Computed values

According to r2SCAN+D3(BJ), a neutral F interstitial in La2NbO5 (space group I4/m) (32-atom cell) has a computed energy separation between the highest filled and lowest empty states of 0.000 eV.